Computed values

## non-crystalline SiO₂ with 4.1 surface OH groups per square nanometer, reaction [C4H10O3P]* + Mo(cht)(CO)3 → [C4H10O3P]Mo(cht)(CO)2* + CO (Mo(cht)(CO)3 = tricarbonyl(cycloheptatriene)molybdenum) at a full inhibitor layer of butylphosphonic acid (bound by BuPO3H2 + OH* → PC4H10O3* + H2O; 3.4 per nm²), less one molecule per cell,, 1.45 nm² periodic slab model
HSE06-D3(BJ)//r2SCAN+rVV10 results
remark: not checked against measurements; one patch of a glass that a learned potential made; the slab has a lower form
reaction energy from the separated reactants to the adsorbed products: 0.28 eV

## a-InZnO (In:Zn = 1:3), H atom (of a hydroxyl; nearest O at 0.996 and 1.75 Å; its O has Zn at 1.98 Å (which has 4 O), In at 2.17 Å (5 O), Zn at 2.33 Å (5 O)) at interstitial H (charge +1; as a hydroxyl; nearest metals Zn at 2.5 Å, In at 2.6 Å, Zn at 2.6 Å, Zn at 2.6 Å and Zn at 2.6 Å)
HSE06 on r2SCAN geometries results
remark: such values missed their lab check, which had only other elements; a learned potential made the glass
²H quadrupole coupling constant C_Q: 0.206 MHz
EFG asymmetry parameter η: 0.04

## Al adatom on freestanding monolayer 1T-ZrS₂
rev-vdW-DF2 results
remark: depends on the cell's size; not checked against measurements
formation energy of the neutral defect relative to bulk fcc Al: 0.53 eV

## antipolar orthorhombic (Pbca) ZrO2 with Ge on 3.12% of the cation sites, stress-free, one quasi-random Zr31GeO64 cell
DFT-LDA results
remark: not checked against measurements
energy difference from the polar Pca2_1 phase, E − E(Pca2_1): -2.5 meV per formula unit

## amorphous Ga2O3, Ga atom (with a share of the trapped electrons; neighbours O at 1.88, 1.94 and 1.95 Å; nearest metal Ga at 2.41 Å; 3.75 Å from the defect) at interstitial H (charge -1; as a hydroxyl; nearest metals Ga at 2.2 Å, Ga at 2.7 Å, Ga at 3.0 Å, Ga at 3.2 Å and Ga at 3.3 Å)
HSE06 on r2SCAN geometries results
remark: such values missed their lab check; a learned potential made the glass; metals trap two of the electrons, and in HSE06 such forms are almost never as stable as charge +1; includes a lasting rearrangement of the glass
⁷¹Ga quadrupolar coupling constant C_Q: 27.7 MHz
EFG asymmetry parameter η: 0.79

## LaCl₂ + Br⁺ + 2e⁻ channel in the electron ionization of gas-phase LaCl₂Br
r2SCAN-D4//ωB97X-D3(BJ) results
remark: not checked against measurements
thermodynamic threshold (T = 0 K): 16.47 eV

## Co_Se in free-standing monolayer 2H-WSe₂
rev-vdW-DF2 results
favoured charge state q for EF in the middle of the gap: 0.00 e

## the gas-phase dissociative electron attachment e⁻ + CrO2I2 → CrOI2 + O⁻
B2GP-PLYP-D3(BJ)//ωB97X-D3(BJ) results
remark: not checked against measurements; the double hybrid and the other functionals disagree; spin-contaminated
thermodynamic threshold (T = 0 K): 4.80 eV